Simulation summary

Q: What does HSE06 ΔSCF on r²SCAN+rVV10 geometries give for a C atom (bonded to 3 H and N; one of 8 alike) of intact adsorbed Hf(NMe2)4 on bare monoclinic HfO2(001) (coverage 0.95 per nm²) (remark: its lab check passed, but had no case like this; the surface is metastable, as it has a lower form; partly dissociated, with a bond stretched by over 18%; includes a rearrangement of the slab)?
A: The binding energy E_b of the carbon 1s level with respect to the vacuum level of the surface without adsorbates (calibrated to one measured line) is 290.39 eV.

Task: estimate the PBEsol ΔSCF on r²SCAN+rVV10 geometries result for a C atom (in a molecule with no bond to the surface; bonded to N and 2 C; C-N 1.36 Å, C-C 1.40 to 1.41 Å) of intact adsorbed benzotriazole on hydroxyl-terminated α-Al₂O₃(0001) at a bridging OH coverage of 15.3 nm⁻² (at a coverage of 0.73/nm²) (remark: its lab check passed, but had no case like this).
Answer: binding energy E_b of the carbon 1s level with respect to the vacuum level of the surface without adsorbates (calibrated to one measured line) 290.51 eV

Task: estimate the PBEsol ΔSCF on r²SCAN+rVV10 geometries result for a C atom (in C2H6Al; bonded to 3 H and Al; C-Al 1.95 Å) of the adsorbed product of the step AlMe3 → AlMe2* + Me* on clean rutile TiO₂(110) surface (at a coverage of 0.87/nm²) (remark: its lab check passed, but had no case like this; the product may have lower forms).
Answer: binding energy E_b of the carbon 1s level with respect to the vacuum level of the surface without adsorbates (calibrated to one measured line) 288.50 eV

Q: What does r²SCAN ΔSCF on r²SCAN+rVV10 geometries give for a C atom (in C12H33HfN4; bonded to 2 H, N and C; one of 4 alike) of reacted Hf(NEtMe)4 (turned into C12H33HfN4 (with H from the slab, on O)) on OH- and NH-covered beta-phase Si₃N₄(0001) (6.0 and 6.0 per nm², respectively) (at a coverage of 0.67/nm²) (remark: its lab check passed, but had no case like this; the surface is metastable, as it has a lower form; other products may be lower)?
A: The binding energy E_b of the carbon 1s level with respect to the vacuum level of the surface without adsorbates (calibrated to one measured line) is 290.99 eV.

Task: estimate the HSE06 ΔSCF on r²SCAN+rVV10 geometries result for a C atom (in C3H9Si; bonded to 3 H and Si; one of 3 alike) of the adsorbed product of the step SiMe3(NMe2) → SiMe3* + NMe2* on bare α-quartz SiO2(0001), closed by siloxane bridges (coverage 0.70 per nm²) (remark: its lab check passed, but had no case like this; the product may have lower forms).
Answer: binding energy E_b of the carbon 1s level with respect to the vacuum level of the surface without adsorbates (calibrated to one measured line) 289.58 eV

Q: What does r²SCAN ΔSCF on r²SCAN+rVV10 geometries give for a C atom (bonded to 3 H and C) of intact adsorbed butanal on hydroxylated monoclinic ZrO₂(-111) surface (4.5 bridging OH/nm²) (at a coverage of 0.75/nm²) (remark: its lab check passed, but had no case like this; a bond of the surface opens)?
A: The binding energy E_b of the carbon 1s level with respect to the vacuum level of the surface without adsorbates (calibrated to one measured line) is 289.95 eV.

Task: estimate the r²SCAN ΔSCF on r²SCAN+rVV10 geometries result for a C atom (bonded to 3 H and Si; one of 3 alike) of intact adsorbed SiMe3(NMe2) on clean β-Ga₂O₃(010) surface (at a coverage of 0.73/nm²) (remark: its lab check passed, but had no case like this; the surface is metastable, as it has a lower form).
Answer: binding energy E_b of the carbon 1s level with respect to the vacuum level of the surface without adsorbates (calibrated to one measured line) 290.10 eV

Task: estimate the r²SCAN ΔSCF on r²SCAN+rVV10 geometries result for a C atom (bonded to H and 2 C, and to Cu of the surface; one of 3 alike) of intact adsorbed Ru(EtCp)2 on adsorbate-free Cu(100) (at a coverage of 0.99/nm²) (remark: its lab check passed, but had no case like this; partly dissociated, with a bond stretched by over 18%).
Answer: E_B(C 1s) (E_F = 0, calibrated to one experimental line) 284.28 eV

Q: What does PBEsol ΔSCF on r²SCAN+rVV10 geometries give for a C atom (in C5H2F6O2; bonded to 2 C and O) of reacted hexafluoroacetylacetone (enol) (inserted into a surface Si-Si bond) on (NH₂ + H)/Si(100)-(2×1) (one pair per dimer, all NH₂ on one side of the row) (at a coverage of 0.85/nm²) (remark: its lab check passed, but had no case like this; other products may be lower; less sure, as electrons probably drifted into a level that the hole pulls down)?
A: The binding energy E_b of the carbon 1s level with respect to the vacuum level of the surface without adsorbates (calibrated to one measured line) is 291.06 eV.

Q: What does r²SCAN ΔSCF on r²SCAN+rVV10 geometries give for a C atom (in C5H14NOSn; bonded to 3 H and C; one of 2 alike) of the adsorbed product of the step O-Sn(iPr)(NMe2)2* + H2O → O-Sn(iPr)(NMe2)(OH)* + HNMe2 (earlier: Sn(iPr)(NMe2)3 binds at O-H and loses NMe2 as HNMe2) on hydroxylated wurtzite ZnO(0001) with a bridging OH density of 5.6 × 10¹⁴ cm⁻² (at a coverage of 0.92/nm²) (remark: its lab check passed, but had no case like this; the slab has an unscreened polarization field; the slab's own field lowers the top's lines by roughly 0.2 eV against the substrate's; the product may have lower forms)?
A: The binding energy E_b of the carbon 1s level with respect to the vacuum level of the surface without adsorbates (calibrated to one measured line) is 288.23 eV.

Q: What does RPBE ΔSCF on r²SCAN+rVV10 geometries give for a C atom (bonded to H, 2 C and Ru; one of 4 alike) of intact adsorbed (2,4-dimethylpentadienyl)(ethylcyclopentadienyl)ruthenium on adsorbate-free W(110) (at a coverage of 0.88/nm²) (remark: its lab check passed, but had no case like this; partly dissociated, with a bond stretched by over 18%; a charge-transfer final state, so the main line may lie higher)?
A: The E_B(C 1s) (E_F = 0, calibrated to one experimental line) is 284.48 eV.